Calculated properties

bare Si(001)-(2×1) surface, biaxial strain −1.5%, reaction Ge2H6(g) → GeH3* + GeH3* (dissociative adsorption; the two halves go to facing atoms of two dimer rows) at whichever two nearby dimer atoms give the lowest path (bare Si and bare Si), 2.29 nm² cell
functional: transition-state theory on HSE06-D3(BJ)//r2SCAN+rVV10
remark: r2SCAN+rVV10 missed its lab check on barriers; a state with two lone dangling bonds may have a lower, spin-polarized form
log10 of the number of barrier crossings per second per free site from the gas at 1 Torr, 400 °C: 3.5
log10 of the number of barrier crossings per second per free site from the gas at 1 Torr, 600 °C: 3.2
log10 of the number of barrier crossings per second per free site from the gas at 1 Torr, 800 °C: 3.0
log10 of the number of barrier crossings per second per free site from the gas at 1 Torr, 1000 °C: 2.9
log10 k_ads→TS (k in s⁻¹) at 400 °C: 8.5
log10 k_ads→TS (k in s⁻¹) at 600 °C: 9.4